Simulation summary

Task: estimate the PET-OMat-S (machine-learned potential) result for Sr2Mg2Pd2SnGe3 [C2].
Answer: bulk modulus B 58 GPa

Task: estimate the PBEsol result for MoCo2B2 [I4/mmm] (on the lattice of NbCo2B2).
Answer: DOS near E<sub>F</sub> (about ±0.2 eV) 0.668 states/eV per atom, polarization-averaged intraband plasma energy 4.955 eV, in-plane Drude plasma frequency 4.106 eV, Drude plasma energy ħω_p along the c axis 6.320 eV, direction-averaged ρλ 7.835 10⁻¹⁶ Ω m² and bulk resistivity × MFP, basal plane 10.33 10⁻¹⁶ Ω m²